1. ferroelectric orthorhombic hafnium oxide, W(Hf), charge -3, spin 1/2, about C1 symmetry, nucleus: Hf with 7 O at 2.04 to 2.51 Å, 2.94 Å from the atom with the most spin: HSE06 (remark: the electron may be partly the host's own) Voronoi spin population of the atom -0.019 electrons, d-orbital spin population in the atom's PAW sphere -0.016 electrons
2. 4H-silicon carbide, (Ga(Si) + Ga(Si)) complex, 4H polytype, charge -1, spin 1/2, on the hexagonal site of Si and the hexagonal site of Si, about Cs symmetry, nucleus: C with 3 Si at 1.85 to 1.87 Å and 1 Ga at 2.03 Å, 3.14 Å from the atom with the most spin, mean of 2 alike: r²SCAN on HSE06 geometries Voronoi spin population of the atom 0.119 electrons
3. silicon (Si), (Au(Si) + Li(i)) complex, charge 0, spin 1, about C3v symmetry, nucleus: Si with 3 Si at 2.35 to 2.36 Å, 1 Au at 2.45 Å and 1 Li at 2.70 Å, 2.45 Å from the atom with the most spin, mean of 3 alike: DD-PBE0 on HSE06 geometries (remark: the ground state is unsure) Voronoi spin population of the atom 0.223 electrons
4. HZO (HfZrO4) (Pc), (Al(Zr) + H(i)) complex, polar orthorhombic phase, Hf and Zr in alternate (001) planes, charge -1, spin 1/2, about C1 symmetry, nucleus: Hf with 7 O at 2.06 to 2.24 Å, 3.45 Å from the atom with the most spin: PBEsol on HSE06 geometries (remark: this charge is never the stable one) Voronoi spin population of the atom 0.021 electrons